First-principles data

r²SCAN gives an In atom (bonded to 5 O; 3.66 Å from the defect) at interstitial H (charge +1; as a hydroxyl; nearest metals Ga at 2.5 Å, In at 2.7 Å, Ga at 2.9 Å, In at 3.1 Å and Zn at 3.1 Å) in amorphous InGaZnO$_{4}$ generated with a cooling rate of 3 K/ps (remark: such values missed their lab check, which had only other elements; a learned potential made the glass) a ¹¹⁵In quadrupole coupling C_Q (eQV_zz/h) of 380 MHz and an EFG asymmetry parameter η of 0.26.
PBEsol on HSE06 geometries predicts that Sn on P's site in zinc-blende GaP (F-43m) (charge 0, spin 1/2, about C1 symmetry, nucleus: P with 4 Ga at 2.33 to 2.37 Å, 3.97 Å from the atom with the most spin) has a local spin population from Voronoi analysis of 0.031 electrons.
r2SCAN+rVV10 gives the etch step (*O)Si(OH)3 + H2O(g) → *OH + Si(OH)4(g) (H2O breaking the last Si-O back bond; once the site has reacted with 2 H2O) on amorphous Si2N2O with 1.7 NH2, 3.4 OH and 3.4 NH per nm² (at the Si that starts bonded to O at 1.62, O at 1.63, O at 1.63 and O at 1.68 Å, whose 1.68 Å bond breaks, 1.18 nm² cell) (remark: not checked against measurements; one patch of a glass that a learned potential made; one site of one small amorphous model; the surface is metastable, as it has a lower form) a ΔE$_{ads}$ prior to reaction (< 0 when bound) of -0.66 eV.
RPBE gives magnesium cluster containing 6 atoms, supported on ruthenium(0001) (unreacted with the surface) (remark: the same calculation in r2SCAN+rVV10 missed its lab check) an energy of the heaped or upright form relative to the flat-lying form of 0.89 eV.
RPBE//rev-vdW-DF2 gives the reaction Mo(PhEt)2* → Mo(cyclo[C(CHCH3)CHCHCHCHCH])(PhEt)* + H* on Mo(110) precovered with 9.1 CO per nm² (1.75 nm² cell, PhEt: ethylbenzene) (remark: any barrier to entering the layer is left out) an apparent activation barrier, referenced to the gas-phase reactant of 2.53 eV.
LC-ωPBE-D3(BJ)/SMD//B3LYP-D4 gives the aqueous oxidation of the Si-H bond of SiH2(NH2)-H (a cluster model of hydrogen-rich nitride or polysilazane) by peracetic acid (3 further explicit waters, etchant at 1 mol/L, multistep oxidation) (remark: this method missed its lab check; probably overstates the barrier, as another protonated group would leave first) a Gibbs free energy barrier at 25 °C (largest rise from the reactants or any preceding minimum) of 82.8 kJ mol⁻¹ and a log10 k (Eyring, per bond, k in s⁻¹, 25 °C, 1 M etchant) of -1.7.
HSE06 ΔSCF on r2SCAN+rVV10 geometries predicts that a C atom (bonded to H and 2 C, and to Mg of the surface) of intact adsorbed hexafluoroacetylacetone (enol) on bare MgO(100) (coverage 0.71 per nm²) (remark: not checked against measurements; at best metastable, as a reacted form is lower; a bond of the surface opens) has a C 1s core-electron binding energy shift (ΔCEBE) relative to C bonded to H and 2 C in the free Hhfac molecule of -3.27 eV.
transition-state theory on r2SCAN+rVV10 gives the reaction O-H* + Mn(iPr-amd)2 → O-Mn(iPr-amd)* + HiPr-amd (first ligand exchange; iPr-amd = N,N'-diisopropylacetamidinato) on hydroxyl-covered α-Al$_{2}$O$_{3}$(0001) surface bearing 15.3 bridging OH groups nm⁻² (1.37 nm² cell) (remark: this method missed its lab check on barriers; crowded by its periodic images; the products lie above the transition state) a lg(k/s⁻¹), adsorbed state → TS, at 100 °C of 9.8, a lg(k/s⁻¹), adsorbed state → TS, at 200 °C of 10.5, a lg(k/s⁻¹), adsorbed state → TS, at 300 °C of 10.9 and a lg(k/s⁻¹), adsorbed state → TS, at 400 °C of 11.2.
optB88-vdW on rev-vdW-DF2 geometries predicts that an ordered monolayer of the alcohol C4H10O (R-OH → RO* + ½ H2, R = butyl) on clean TiN(100) surface (3.74 molecules per nm², 1 per cell) (remark: not checked against measurements; noisy by about 0.05 eV) has a WF of the uncoated surface of 3.20 eV.
ωB97M-V//ωB97X-D3(BJ) gives the reaction Rh(acac) + HF → RhH(acac)F in the gas phase (acac: acetylacetonate) (remark: this method missed its lab check on activation energies; a ground state's spin is unsure) an enthalpy of activation at 298 K (singlet pathway, from separated reactants) of 3.3 kJ mol⁻¹.
rev-vdW-DF2//r2SCAN+rVV10 predicts that MeOH adsorbed on bare diamond(100), with symmetric dimers (2×1) (coverage 0.99 per nm², intact) (remark: the same calculation in r2SCAN+rVV10 missed its lab check; at best metastable, as a reacted form is lower in r2SCAN+rVV10) has an adsorbate binding energy E$_{b}$ (more negative = stronger binding) of -0.35 eV.
HISS gives interstitial O near the interface of HfO2 on Si(001) (0.9 Å into the Si from interface 2, the lower (001) face of Si against HfO2, bonded to 2 Si at charge 0, bonded to 2 Si at charge -2) (remark: one site in one model; one charge is only metastable; the defect moves or rebonds away from this site; the same calculation in HSE06 missed its lab check) a trap energy E$_{T}$ − E$_{V}$ for the 0/-2 transition, referenced to the Si valence band of 1.86 eV.
HSE06 + one-dimensional multiphonon theory gives Hf-site Fe in ordered Hf$_{0.5}$Zr$_{0.5}$O$_{2}$ (Pc, #7) (net spin 5 μB at charge -1 and 4 μB at charge -2) (remark: from an extrapolated curve; such values missed their lab check badly, and real capture can be far faster) a direct nonradiative multiphonon electron capture cross section at T = 300 K, initial charge state -1 of 1.1e-21 cm², a direct nonradiative multiphonon electron capture cross section at T = 150 K, initial charge state -1 of 1.1e-22 cm², a direct nonradiative multiphonon electron capture cross section at T = 450 K, initial charge state -1 of 6.7e-21 cm², an electron capture coefficient C$_{n}$ at 300 K by direct multiphonon capture, initial charge state -1 of 9.5e-15 cm³/s and an apparent activation energy for thermally activated electron capture, from σ$_{n}$(T) near 300 K, capture at charge -1 of 0.11 eV.
harmonic transition-state theory on rev-vdW-DF2 gives the reaction Cu(hfac)(cod)* → Cu(hfac)* + cod* on Al-terminated θ-CuAl2(001) precovered with 21.9 Cu per nm² (1.83 nm² cell, cod: 1,5-cyclooctadiene, hfac: hexafluoroacetylacetonate) (remark: this method missed its lab check on clean surfaces' barriers; the surface itself rearranges; the layer rearranges into a lower form than its reference; an adsorbed state may be short-lived; it may split as it lands; the barrier may be far too high, as the path may not begin at the reactant's lowest pose; counts from the reactant's rearranged layer; the top may be too high, as its layer is in a higher form than the reactant's; the layer is metastable; only an estimate, as no saddle converged; may be too fast, as any rise to the separated fragments isn't counted) a decadic logarithm of the forward rate coefficient in s⁻¹ at 200 °C of 7.9, a decadic logarithm of the forward rate coefficient in s⁻¹ at 300 °C of 8.7 and a decadic logarithm of the forward rate coefficient in s⁻¹ at 400 °C of 9.2.
PBEsol on HSE06 geometries gives an O dangling bond (backed by one Si) (charge -1; 0.8 Å into the amorphous SiO2 from the interface; nearest its centre are O at 0.0 Å, Si at 1.5 Å and O at 3.0 Å) in a stack of SiO$_{2}$/Si(111) (model 2) (remark: atoms' shifts narrowly missed their lab check; one small model of the interface) an initial-state O 1s binding energy shift due to the defect, for a single atom 0.0 Å from the defect centre of -2.77 eV, an initial-state Si 2p binding energy shift due to the defect, for a single atom 1.5 Å from the defect centre of -1.44 eV, an initial-state O 1s binding energy shift due to the defect, for a single atom 3.0 Å from the defect centre of -0.94 eV, an initial-state Si 2p binding energy shift due to the defect, for a single atom 3.3 Å from the defect centre of -0.56 eV, an initial-state O 1s binding energy shift due to the defect, for a single atom 3.3 Å from the defect centre of -0.58 eV and a defect-induced initial-state Si 2p binding-energy shift averaged over 3 atoms 3.4 Å from the defect center of -0.52 eV.
rev-vdW-DF2 predicts that Ir(EtCp)(chd) adsorbed on Ir(211) precovered with 7.7 NH per nm² (1.82 nm² cell, chd: 1,3-cyclohexadiene) (remark: this method missed its lab check on clean surfaces; an adsorbate's ring lies on the surface, and has nearly left its metal) has an adsorption energy ΔE$_{ads}$ (exothermic negative) of -1.94 eV.
HSE06 ΔSCF on r2SCAN geometries predicts that an O atom (neighbours Ga at 1.94 Å (which has 5 O), In at 2.13 Å (6 O), In at 2.23 Å (6 O), In at 2.27 Å (6 O)) in In-Ga-O in the amorphous phase (In:Ga at. ratio 2:1) (defect-free, quenched sample 3) (remark: not checked against measurements; a learned potential made the glass) has an O 1s core-level binding energy shift relative to the O average in the defect-free film of 0.31 eV.
HSE06 on r2SCAN geometries predicts that a Zn atom (bonded to 4 O; 3.13 Å from the defect) at interstitial H (charge -1; as H on metal; nearest metals Zn at 1.5 Å, Zn at 1.8 Å, Zn at 2.1 Å, Zn at 2.7 Å and Zn at 3.1 Å) in amorphous In-Zn oxide (In:Zn = 1:3) (remark: such values missed their lab check; a learned potential made the glass; usually not the lowest form at this charge) has a nuclear quadrupole coupling constant C_Q of ⁶⁷Zn of -15.6 MHz.
r²SCAN predicts that a Zn atom (bonded to 4 O; 2.57 Å from the defect) at interstitial H (charge -1; as a hydroxyl; nearest metals Ga at 2.4 Å, Zn at 2.6 Å, Zn at 2.7 Å, Zn at 3.1 Å and Ga at 3.2 Å) in Ga-Zn-O in the amorphous phase (Ga:Zn at. ratio 2:1) (remark: such values missed their lab check; a learned potential made the glass; metals trap two of the electrons) has a nuclear quadrupole coupling constant C_Q of ⁶⁷Zn of 18.7 MHz and an EFG asymmetry parameter η of 0.79.
r2SCAN ΔSCF on r2SCAN+rVV10 geometries predicts that a Hf atom (bonded to 4 N, and to N of the surface) of intact adsorbed Hf(NMe2)4 on distorted cubic TaN(100) without adsorbates (coverage 0.65 per nm²) (remark: not checked against measurements; the thin slab distorts; the surface is metastable, as it has a lower form; the slab is probably too thin, so it may be 0.4 eV off; less sure for a transition metal in a compound) has a ΔBE(Hf 4f7/2) + Φ(adsorbate-free surface), relative to Hf coordinated to 4 N in gaseous Hf(NMe2)4 of -0.99 eV, an initial-state part of the Hf 4f7/2 shift (relative to Hf bonded to 4 N in gaseous Hf(NMe2)4, after adding the adsorbate-free surface's work function) of 1.67 eV and a final-state (screening) part of the Hf 4f7/2 shift (relative to Hf bonded to 4 N in gaseous Hf(NMe2)4, after adding the adsorbate-free surface's work function) of -2.66 eV.
r²SCAN predicts that an O atom (bonded to 1 In and 3 Zn; 3.43 Å from the defect) at interstitial H (charge -1; as a hydroxyl; nearest metals Zn at 2.5 Å, In at 2.6 Å, Zn at 2.9 Å, In at 2.9 Å and Zn at 3.4 Å) in non-crystalline In–Ga–Zn oxide with [In]:[Ga]:[Zn] = 1:1:4 (remark: such values missed their lab check; a learned potential made the glass; metals trap two of the electrons, and in HSE06 such forms are almost never as stable as charge +1; includes a lasting rearrangement of the glass) has a C_Q(¹⁷O) of -2.41 MHz and an EFG asymmetry parameter η of 0.82.
HSE06 on r2SCAN+rVV10 geometries gives a t-ZrO$_{2}$ (112) slab in vacuum (P42/nmc, 8 cation layers) (indexed on a 3.6 × 3.6 × 5.2 Å cell, with 1 × (O replaced by NH) on each face per 37 Å² cell) (remark: not checked against measurements; the bare film is only metastable) a surface functionalization energy per O replaced by NH (from the bare film, reactant NH$_{3}$, byproduct H$_{2}$O, negative if downhill) of 0.872 eV.
rev-vdW-DF2 gives the band of the scissor of CH2 bonded to two C (one mode per cell) at the reacting site before the step O-H* + O-Ru(EtCp)* → (O)2Ru* + EtCpH (earlier: Ru(EtCp)(dmpd) binds at O-H and loses dmpd as Hdmpd; dmpd = 2,4-dimethylpentadienyl) on amorphous SiO2 with 4.1 OH per nm² (1.5 nm² cell) (remark: such values missed their lab check in r2SCAN+rVV10; one small patch, and a learned potential made the glass) a vibrational frequency in the harmonic approximation of 1419 cm⁻¹.
optB86b-vdW on r2SCAN geometries gives Sn migration by the vacancy mechanism in IrSi (Pnma) (on Si's site, paired with a vacancy of Si, axes b < a < c, rich limits set by the pure elements or spontaneous vacancies, ignoring other compounds) (remark: the same calculation in r2SCAN missed its lab check; an upper bound; diffusion in real samples may be far faster) an activation energy of diffusion with equilibrium vacancies, Ir-rich of 3.22 eV and an activation energy of diffusion with equilibrium vacancies, Si-rich of 4.52 eV.